Simulation summary

At the r²SCAN+rVV10 level, a F4̄3m GaAs (110)/Fm3̄m PbSe (100) junction shows a work of separation per unit area of 0.358 J/m², a shortest nearest-neighbor distance across the interface of 2.51 Å and an interface dipole potential step ΔV of 0.390 eV.
According to r²SCAN+rVV10, the W (110)/ZrO₂ (111) (baddeleyite structure) interface (remark: this method failed a lab check: a work of adhesion's change between two substrates) has an interface separation energy of 1.80 J/m², a min(W_sep, 2γ_metal) of 1.80 J/m² and a contact angle of 123 degrees.
At the r²SCAN+rVV10 level, a F4̄3m InSb (110)/Pnnm CaCl₂ (110) junction shows a work of separation per unit area of 0.214 J/m², a shortest nearest-neighbor distance across the interface of 2.81 Å and an interface dipole potential step ΔV of -0.528 eV.
According to r²SCAN+rVV10, P42/mnm IrO2(100) on Pm-3m CoAl(110), fit 2 has a work of separation per unit area of 3.56 J/m², a shortest nearest-neighbor distance across the interface of 1.78 Å and a junction contact potential of 1.29 eV.